Calculations on Sr2CaO3 (P-3m1, no. 164) with DFT-r2SCAN yield a bulk modulus of 100 GPa.

With rigid-ion Morse (force field), we obtain for Ca2MgO3 (P-3m1, no. 164) a bulk modulus of 130 GPa.

Calculations on Cd2ZnF6 (P-3m1, no. 164) with PET-MAD-S 1.6 (machine-learned potential) yield a bulk modulus of 117 GPa.

Calculations on CaAuMnSi2 (I-4m2, no. 119) with DFT-HSE06 yield a bulk modulus of 86 GPa.

With DFT-HSE06, we obtain for Ni3RhZr8 (P422, no. 89) a bulk modulus of 128 GPa.

Calculations on Sc2AuAl (P4/mmm, no. 123) with DFT-PBEsol yield a bulk modulus of 94 GPa.

With DFT-PBEsol, we obtain for Cs2Sb2OTe3 (P1) a bulk modulus of 12 GPa.

Calculations on KNa2TlCl4 (P2/m, no. 10) with HSE03 yield a bulk modulus of 21 GPa.

With DFT (LDA), we obtain for InAl2SbAs2 (P3m1, no. 156) a bulk modulus of 63 GPa.

With DFT-PBEsol, we obtain for LaPbO2Cl (I4mm) a bulk modulus of 37 GPa.

Calculations on SnInAsSe (P3m1, no. 156) with PET-OMAD-S+D3(BJ) (machine-learned potential) yield a bulk modulus of 40 GPa.

With DFT-PBEsol, we obtain for MgHg4STe4 (Imm2, no. 44) a bulk modulus of 43 GPa.

With SevenNet-0 (machine-learned potential), we obtain for Li2Hg2PSb (R3m) (remark: doubtful: it relaxed to a cell whose proportions differ from the given one's by over 8%) a bulk modulus of 38 GPa.

Calculations on Mn2AlPb (I4mm, no. 107) with DFT-PBEsol yield a bulk modulus of 125 GPa.

Calculations on Co3Ag2Cu (C2/m, no. 12) with DFT-PBEsol yield a bulk modulus of 162 GPa.

With DFT-PBEsol, we obtain for CoNi5 (Cmmm, no. 65) a bulk modulus of 232 GPa.

With PET-OMAD-S (machine-learned potential), we obtain for lithium metavanadate (Cm, no. 8) a bulk modulus of 44 GPa.

Calculations on KCuAgBiCl6 (R3, no. 146) with PET-OMAD-S (machine-learned potential) yield a bulk modulus of 10 GPa.

Calculations on HfSn2GeO8 (Cmm2) with DFT-PBEsol yield a bulk modulus of 208 GPa.

Calculations on WCo3In2 (P4/mmm, no. 123) with PET-OMat-S (machine-learned potential) yield a bulk modulus of 145 GPa.

Calculations on CaSn2 (P-3m1, no. 164) with DFT (LDA) yield a bulk modulus of 44 GPa.

Calculations on zincblende aluminium arsenide with DFT-PBEsol yield a bulk modulus of 72 GPa. Experiment gives AlAs (F-43m) a bulk modulus of 77 GPa (zincblende).

Calculations on ordered TaW0.5Mo1.5 (Amm2, no. 38) with PET-MAD-S 1.6 (machine-learned potential) yield a bulk modulus of 186 GPa.

With DFT-PBEsol, we obtain for Nb5Pt (C2/m) a bulk modulus of 206 GPa.